DFT results

* am-SiO2 with a surface OH concentration of 4.1 per nm², surface O atom (bonded to H and Si, and to Mg of the adsorbate; 0.4 Å below the adsorbate-free surface's top heavy atom) beside the adsorbed product of the step O-H* + O-Mg(C5H5)* → (O)2Mg* + CpH (earlier: MgCp2 binds at O-H and loses Cp as CpH), 0.69 nm⁻² coverage: HSE06 ΔSCF on r²SCAN+rVV10 geometries (remark: its lab check passed, but had no case like this; one small patch, and a learned potential made the glass; the surface is metastable, as it has a lower form; the product may have lower forms) O 1s XPS binding energy referred to the vacuum level of the surface before adsorption and calibrated to a single measured peak 540.54 eV, ΔE_B(O 1s) relative to the substrate line 2.37 eV